compound, case, functional, remark, result
"a-Si3N4 surface (4.3 NH2 nm⁻², 4.3 NH nm⁻²)", "band of the symmetric N-C stretch of CH3 bonded to N (the lower in wavenumber of 2 such; one mode per cell) at the reacting site after the step N-H* + Hf(NMe2)4 → N-Hf(NMe2)3* + HNMe2, cell area 1.2 nm²", r2SCAN+rVV10, "such values missed their lab check in r2SCAN+rVV10; one small patch, and a learned potential made the glass; the product may have lower forms", harmonic vibrational wavenumber ν̃ 894 cm-1; harmonic frequency ω of the deuterated analog (D for H) 797 cm-1
clean Ru(0001) surface, "band of the skeletal bend at Si bonded to three F and two Ru (mixed with the symmetric Ru-Si stretch of Si bonded to three F and two Ru; the higher in wavenumber of 2 such; one mode per cell) at the reacting site before the step F* + SiF3* → SiF4 (earlier: SiF4 dissociates at its bond to F), cell area 1.0 nm²", rev-vdW-DF2, such values missed their lab check in r2SCAN+rVV10, harmonic vibrational wavenumber ν̃ 424 cm-1
hydroxylated (101) face of α-cristobalite SiO2 with 4.9 OH nm⁻² present as single silanols, "band of the torsion of OH bonded to Si (one mode per cell) at the reacting site before the step O-HfCl3* + MeOH → O-HfCl2(OMe)* + HCl (earlier: HfCl4 binds at O-H and loses Cl as HCl), cell area 1.6 nm²", r2SCAN+rVV10, such values missed their lab check in r2SCAN+rVV10, harmonic vibrational wavenumber ν̃ 509 cm-1; harmonic frequency ω of the deuterated analog (D for H) 369 cm-1
"OH-covered monoclinic HfO2(-111) (2.3 terminal OH nm⁻², 2.3 bridging OH nm⁻²)", "band of the symmetric C-H stretch of CH2 bonded to two C (one mode per cell) at the reacting site after the step O-H* + Ru(EtCp)(dmpd) → O-Ru(EtCp)* + Hdmpd (dmpd = 2,4-dimethylpentadienyl), cell area 1.3 nm²", rev-vdW-DF2, such values missed their lab check in r2SCAN+rVV10; the product may have lower forms, harmonic vibrational wavenumber ν̃ 2909 cm-1
"hydroxylated α-Al2O3(0001), with 15.3 bridging OH per nm²", "band of the symmetric C-H stretch of CH2 bonded to C and Zn (one mode per cell) at the reacting site after the step O-SiMe3* + ZnEt2 → O-ZnEt* + SiMe3Et (earlier: SiMe3(NMe2) binds at O-H and loses NMe2 as HNMe2), 1.4 nm² cell", PBEsol, such values missed their lab check in r2SCAN+rVV10; another conformer than in r2SCAN+rVV10; the product may have lower forms, harmonic vibrational wavenumber ν̃ 2943 cm-1
clean Mo(110) surface, "band of the rock of CH3 bonded to three Mo (the higher in wavenumber of 2 such; one mode per cell) at the reacting site before the step Me* → CH2* + H* (earlier: Me is adsorbed alone), cell area 1.1 nm²", rev-vdW-DF2, such values missed their lab check in r2SCAN+rVV10, harmonic vibrational wavenumber ν̃ 576 cm-1
amorphous InGaZnO4 with 6.9 OH per nm², "band of the bend of OH bonded to Ga and In (one mode per cell) at the reacting site before the step O-H* + SiH3(NiPr2) → O-SiH3* + HNiPr2, 1.2 nm² cell", r2SCAN+rVV10, "such values missed their lab check in r2SCAN+rVV10; one small patch, and a learned potential made the glass", harmonic vibrational wavenumber ν̃ 947 cm-1; harmonic frequency ω of the deuterated analog (D for H) 714 cm-1
pristine Ge(001)(2×1), "band of the bend of GeH bonded to three Ge (one mode per cell) at the reacting site after the step SiH2Cl2(g) → SiHCl2* + H* (at the two atoms of one dimer (bare Ge and bare Ge)), cell area 2.6 nm²", PBEsol, the product may have lower forms, harmonic vibrational wavenumber ν̃ 521 cm-1